ωB97M-V/SMD//B3LYP-D4 with no outer waters gives aqueous [Fe(CN)3(H2O)3]⁻ (octahedral, quintet, ligand bound by 3 C; ligand, in any protonation state: cyanide) (remark: a species may have a lower form) a HOMO eigenvalue of -8.429 eV, a LUMO level (possibly a diffuse orbital) of 0.798 eV, a solvation free energy (continuum model) of -316.4 kJ/mol and an electric dipole moment μ (centre-of-mass origin) of 15.17 D.

DFT-HSE06 gives a Ge atom (bonded to 1 H at 1.52 Å and 3 Ge at 2.41 to 2.44 Å; 0.9 Å into the Ge from the interface) in a stack of nitrided GeO₂/Ge(001) (remark: one small model of the interface) a ground-state Ge partial charge from intrinsic atomic orbitals of 0.01 e.

DFT-r2SCAN gives H adatom on CsCl-type ScAl(110), one per surface cell (surface unit cell of area 128 Å²) (remark: the bare face reconstructs in this cell) an average interfacial Al-H bond length (added atoms to substrate) of 1.91 Å and an average interfacial Sc-H bond length (added atoms to substrate) of 2.04 Å.

r²SCAN on r²SCAN+rVV10 geometries gives fluorinated α-Al2O3(0001), with 5.1 terminal F and 5.1 bridging F per nm² an optical dielectric constant ε_∞ at the center of a thin slab, perpendicular to the surface of 3.0.

DFT-r2SCAN predicts that Ru at the Σ19 symmetric tilt grain boundary of bcc Mo with boundary plane (116) and tilt axis [11̄0] (minimum-energy interstitial configuration, one solute per 0.61 nm²) (remark: this method missed its lab check) has a segregation energy relative to a substitutional site in bulk Mo (negative = favorable segregation) of -0.34 eV.

DFT-r2SCAN gives a Ga atom (bonded to 4 O at 1.82 to 1.89 Å) (the lower in coupling of 2 such) in amorphous indium gallium oxide with an atomic In:Ga ratio of 1:1 (no defects, quench #1) (remark: such values missed their lab check; a learned potential made the glass) a ⁷¹Ga quadrupolar coupling constant C_Q of -13.8 MHz and a η_Q of 0.41.

PBEsol ΔSCF on HSE06 geometries gives a Zn atom (bonded to 2 O at 1.91 to 1.98 Å and 1 In at 2.76 Å; 1.6 Å from the defect's centre; 3.3 Å into the amorphous InGa3Zn2O8 from the interface) at an O vacancy (charge 0; 2.5 Å into the amorphous InGa3Zn2O8 from the interface) in a stack of all-amorphous HfO₂-on-InGa₃Zn₂O₈ stack (remark: atoms' shifts narrowly missed their lab check; one small model of the interface) a Zn 2p binding energy shift relative to the average inside the defect-free amorphous InGa₃Zn₂O₈ of 0.22 eV, an initial-state Zn 2p CLS vs. the mean line of the defect-free a-InGa₃Zn₂O₈ interior of 0.95 eV and a core-hole screening part of the zinc 2p XPS peak shift from the mean position inside the defect-free amorphous InGa₃Zn₂O₈ layer of -0.73 eV.

rev-vdW-DF2 gives adsorbed AlClF₂ on the Al-terminated γ-TiAl(110) surface a vibrational zero-point energy change accompanying adsorption of 0.01 eV, a Bader charge on the adsorbate (net) of -1.20 e, a ΔΦ upon adsorption (1 adsorbate per 1.37 nm²) of 0.58 eV and a highest harmonic vibrational frequency of the adsorbate of 497 cm-1.

B2GP-PLYP-D3(BJ)//ωB97X-D3(BJ) gives the gas-phase dissociation tBu → Me2C=CH2 + H (parent molecule: tert-butyl radical) (remark: not checked against measurements) a ΔE_diss(0 K) of 1.48 eV.

rev-vdW-DF2//r²SCAN+rVV10 predicts that the reaction GeH4(g) → GeH3* + H* (dissociative adsorption) at two neighbouring rebonded atoms at a step's foot (bare Si and bare Si) on clean Si(001)-2×1 with rebonded SB steps (4.73 nm² cell) (remark: r2SCAN+rVV10 missed its lab check on barriers; other bonds change too; the steps were kept buckled, though a level form with spins is lower in some methods) has an energy barrier measured from the adsorbed state of 0.22 eV.

LAK on r²SCAN geometries gives an In atom (neighbours O at 2.10, 2.14, 2.16, 2.20, 2.38 and 2.47 Å; nearest metal In at 3.17 Å; 4.55 Å from the defect) at an O vacancy (charge +1; the missing O was bonded to 1 In and 2 Ga; nearest metals Ga at 1.7 Å, In at 2.1 Å, Ga at 2.4 Å, Ga at 2.7 Å and Ga at 3.5 Å) in amorphous In-Ga oxide (In:Ga = 3:1) (remark: a learned potential made the glass; this form is never the stable one in HSE06) an integrated s spin density within the atom's PAW sphere of 0.002 electrons, a p-projected spin density integrated over the atomic PAW sphere of 0.001 electrons and an atomic d spin population ρ_d within the PAW radius of 0.001 electrons.

ωB97M-V//PBE0-D3(BJ) gives the gas-phase reaction SiH2I2 → SiHI + HI a reaction enthalpy ΔH_r at T = 298 K of 246.5 kJ/mol, a reaction Gibbs energy, Δ_rG, at T = 298 K and p = 1 bar of 201 kJ/mol, a reaction Gibbs energy, Δ_rG, at T = 500 K and p = 1 bar of 170 kJ/mol and a reaction Gibbs energy, Δ_rG, at T = 700 K and p = 1 bar of 139 kJ/mol.

LAK + Boltzmann transport with a constant relaxation time gives Sc₂Ni in Fd3̄m, no. 227 (structure optimized with r2SCAN) (remark: the same calculation in r2SCAN missed its lab check on Hall coefficients for a constant mean free path) a weak-field ordinary Hall coefficient at 295 K of 9.19 ×10⁻¹⁰ m³/C.

DFT-r2SCAN gives a Ga atom (bonded to 4 O; to 5 O without the defect; 2.26 Å from the defect) at an O vacancy (charge 0; the missing O was bonded to 4 Ga; nearest metals Ga at 1.8 Å, Ga at 2.1 Å, Ga at 2.3 Å, Ga at 2.3 Å and Ga at 3.2 Å) in amorphous indium gallium oxide with an atomic In:Ga ratio of 1:2 (remark: not checked against measurements; a learned potential made the glass; with the core hole its sign may differ) a ΔE_B(Ga 1s, initial state) with respect to the pristine-film Ga average of 0.09 eV and a change in the atom's initial-state Ga 1s binding energy on introducing the defect of 0.38 eV.

r²SCAN with HSE06 band edges gives a P_Al center in ordered Ga₀.₁₂₅Al₀.₈₇₅N in Cm, no. 8 (ordered alloy, Wyckoff position 4b coordinated by 4 N atoms at 1.89 Å on average, in the growth limit that minimizes the defect formation energy, with P and Al chemical potentials of -0.78 and -2.23 eV referenced to the pure elements) (remark: not checked against measurements) a formation energy at the VBM for charge state +2 of -3.45 eV, a formation energy at the VBM for charge state 0 of 4.57 eV, a formation energy at the VBM for charge state -1 of 9.38 eV, a formation energy at the VBM for charge state -2 of 14.09 eV and a formation energy with the Fermi level at midgap of 1.78 eV.

ωB97M-V//ωB97X-D3(BJ) predicts that the reactant adduct in the vapor-phase ligand-exchange step SiCl(CH₃)₃ + BH₃ → SiHCl(CH₃)₂ + BH₂CH₃ (in the singlet electronic state) (remark: not checked against measurements) has a ΔH(298 K) relative to separated reactants of -24.6 kJ/mol.